Calculated properties

When VAl3C3 in P63/mmc (u: 6.6, j: 0.76, double counting: fixed, bands: r2scan, kelvin: 600) is calculated with r2SCAN+DMFT at 600 K with U = 6.6 eV, J = 0.76 eV and a fixed double counting, paramagnetic, the DMFT gap in the paramagnetic phase is 0.0 eV, the largest long-lived local moment along one axis in paramagnetic DMFT is 0.98 μB and the maximum DMFT instantaneous local moment √⟨m_z²⟩ is 2.12 μB.
When Nb2W6Mn in P-3m1 (double counting: fixed, bands: r2scan, kelvin: 600) is calculated with r2SCAN+DMFT at 600 K with a fixed double counting, paramagnetic, the DMFT gap in the paramagnetic phase is 0.0 eV, the m*/m_DFT from DMFT is 1.10, the DMFT electronic specific heat coefficient per formula unit is 9.8 mJ/(mol K²), the largest long-lived local moment along one axis in paramagnetic DMFT is 0.21 μB and the maximum DMFT instantaneous local moment √⟨m_z²⟩ is 2.00 μB.
We ran r2SCAN+DMFT at 600 K with a fixed double counting, paramagnetic on Zr2Fe2In in Cmmm (double counting: fixed, bands: r2scan, kelvin: 600) and found that its DMFT gap in the paramagnetic phase is 0.0 eV, its largest long-lived local moment along one axis in paramagnetic DMFT is 0.57 μB and its maximum DMFT instantaneous local moment √⟨m_z²⟩ is 1.81 μB.
We ran r2SCAN+DMFT at 600 K with a fixed double counting, paramagnetic on CrAl4C4 in P21/m (double counting: fixed, bands: r2scan, kelvin: 600) and found that its DMFT gap in the paramagnetic phase is 0.0 eV, its largest long-lived local moment along one axis in paramagnetic DMFT is 1.42 μB and its maximum DMFT instantaneous local moment √⟨m_z²⟩ is 2.31 μB.